Simulation summary

LDA on r2SCAN+rVV10 geometries gives a shorted capacitor of wurtzite Al0.67Sc0.33N (0001) on Ti-ended TiN(111) and under Ru(0001) (8 cation planes thick, ordered alloy with zigzag chains of the rarer cation, rock-salt TiN and hcp Ru strained to fit the film, abrupt single-domain model, polarized toward the top interface) (remark: not checked against measurements; the bottom electrode is strained by up to 5.6%) an out-of-plane electric field E_film (negative if opposed to the polarization P) of 4.7 MV/cm. LDA on r2SCAN+rVV10 geometries gives WZ AlN(0001) between (0001)-oriented hafnium plates with no voltage across them (8 cation planes thick, hcp Hf strained to fit the film, single domain) (remark: not checked against measurements; an interface reacted) an out-of-plane electric field E_film (negative if opposed to the polarization P) of 2.2 MV/cm. r2SCAN+rVV10 predicts that a shorted HfO₂-based FeCAP (Pca21 phase, (111) orientation) with Cu(111) electrodes (6 cation planes thick, fcc Cu strained to fit the film, abrupt single-domain model, polarization counted from cubic fluorite) (remark: not checked against measurements; the electrode is strained by up to 6.2%; an electrode reconstructed) has an out-of-plane electric field E_film (negative if opposed to the polarization P) of -1.0 MV/cm. RPBE on r2SCAN+rVV10 geometries gives a short-circuited capacitor of tetragonal P4mm PbTiO₃(001) with TiN(001) electrodes (16 cation planes thick, ending in TiO2 below and PbO above, rock-salt TiN strained to fit the film, abrupt single-domain model, polarized away from the top interface) (remark: not checked against measurements; the electrode is strained by up to 8.1%; sensitive to the k-mesh; carriers spilled into the film in r2SCAN+rVV10, so barriers and fields reflect a pinned band edge, not the interface) an out-of-plane electric field E_film (negative if opposed to the polarization P) of -0.7 MV/cm. RPBE on r2SCAN+rVV10 geometries gives the Cr(001)/P4mm-BaTiO₃(001)/Cr(001) junction in short circuit (17 cation planes thick, ending in BaO, bcc Cr strained to fit the film, abrupt single-domain model, polarity named as it started) (remark: not checked against measurements; the film lost most of its polarization as it relaxed; carriers spilled into the film in r2SCAN+rVV10, so barriers and fields reflect a pinned band edge, not the interface; rough, as the potential in the film isn't linear) an out-of-plane electric field E_film (negative if opposed to the polarization P) of 0.0 MV/cm. r2SCAN+rVV10 predicts that WZ AlN(0001) between (0001)-oriented cobalt plates with no voltage across them (8 cation planes thick, hcp Co strained to fit the film, abrupt single-domain model) (remark: not checked against measurements; an electrode reconstructed) has an out-of-plane electric field E_film (negative if opposed to the polarization P) of 0.9 MV/cm. PBEsol on r2SCAN+rVV10 geometries gives a short-circuited Mo(110)/HfO₂(001)/Mo(110) capacitor with a polar Pca2_1 film (6 cation planes thick, bcc Mo strained to fit the film, abrupt single-domain model, polarization counted from cubic fluorite) (remark: not checked against measurements; the film is so thin that its interfaces distort its middle) an out-of-plane electric field E_film (negative if opposed to the polarization P) of 1.5 MV/cm. LDA on r2SCAN+rVV10 geometries predicts that a shorted capacitor of tetragonal (P4mm) BaTiO3 (001) between Ru-ended RuAl(001) electrodes (16 cation planes thick, ending in TiO2 below and BaO above, CsCl-type RuAl strained to fit the film, abrupt single-domain model, polarized toward the top interface) (remark: not checked against measurements; the electrode is strained by up to 5.9%; carriers spilled into the film in r2SCAN+rVV10, so barriers and fields reflect a pinned band edge, not the interface) has an out-of-plane electric field E_film (negative if opposed to the polarization P) of -2.0 MV/cm. TASK on r2SCAN+rVV10 geometries gives a shorted capacitor of tetragonal (P4mm) BaTiO3 (001) between RuO2-ended SrRuO3(001) electrodes (17 cation planes thick, ending in BaO, cubic perovskite SrRuO3 strained to fit the film, abrupt single-domain model, with Sr in place of all the outermost cations at its top interface, polarized toward the top interface) (remark: not checked against measurements; sensitive to spin) an out-of-plane electric field E_film (negative if opposed to the polarization P) of -2.6 MV/cm. PBEsol on r2SCAN+rVV10 geometries gives a monoclinic P21/c HfO₂ (001) film sandwiched between short-circuited W(110) electrodes (8 cation planes thick, clamped to the polar phase's lattice, twofold axis a along the polar phase's long axis, bcc W strained to fit the film, abrupt single-domain model) (remark: not checked against measurements) an out-of-plane E-field magnitude inside the film of 0.1 MV/cm. PBEsol on r2SCAN+rVV10 geometries predicts that a shorted capacitor of polar (Pca21) Hf0.5Zr0.5O2 (001) between Rh(110) electrodes (8 cation planes thick, ordered alloy, fcc Rh strained to fit the film, abrupt single-domain model, polarization counted from cubic fluorite) (remark: not checked against measurements) has an out-of-plane electric field E_film (negative if opposed to the polarization P) of 0.6 MV/cm. LDA on r2SCAN+rVV10 geometries gives a shorted MIM structure with rhodium-terminated RhAl(001) plates and a (001)-oriented P4mm PbTiO₃ insulator (17 cation planes thick, ending in PbO, CsCl-type RhAl strained to fit the film, abrupt single-domain model) (remark: not checked against measurements; the electrode is strained by up to 7.8%) an out-of-plane electric field E_film (negative if opposed to the polarization P) of -0.9 MV/cm. RPBE on r2SCAN+rVV10 geometries gives WZ Al₀.₆₇Sc₀.₃₃N(0001) between (0001)-oriented rhenium plates with no voltage across them (8 cation planes thick, ordered alloy with zigzag chains of the rarer cation, hcp Re strained to fit the film, abrupt single-domain model) (remark: not checked against measurements) an out-of-plane electric field E_film (negative if opposed to the polarization P) of 0.7 MV/cm. PBEsol on r2SCAN+rVV10 geometries gives a shorted capacitor of tetragonal (P4mm) BaTiO3 (001) between V(001) electrodes (16 cation planes thick, ending in TiO2 below and BaO above, bcc V strained to fit the film, abrupt single-domain model, polarized away from the top interface, reached by spontaneous reversal from the opposite polarity) (remark: not checked against measurements; the electrode is strained by up to 5.9%; carriers spilled into the film in r2SCAN+rVV10, so barriers and fields reflect a pinned band edge, not the interface) an out-of-plane electric field E_film (negative if opposed to the polarization P) of 1.4 MV/cm. r2SCAN+rVV10 predicts that a shorted capacitor of tetragonal (P4mm) BaTiO3 (001) between Ag(001) electrodes (17 cation planes thick, ending in BaO, fcc Ag strained to fit the film, abrupt single-domain model) (remark: not checked against measurements; sensitive to the k-mesh) has an out-of-plane electric field E_film (negative if opposed to the polarization P) of -2.4 MV/cm. r2SCAN+rVV10 gives a shorted capacitor of wurtzite AlN (0001) between SrO-ended SrNbO3(001) electrodes (8 cation planes thick, cubic perovskite SrNbO3 strained to fit the film, abrupt single-domain model) (remark: not checked against measurements; the electrode is strained by up to 5.7%; an electrode reconstructed; sensitive to spin) an out-of-plane electric field E_film (negative if opposed to the polarization P) of -18.3 MV/cm.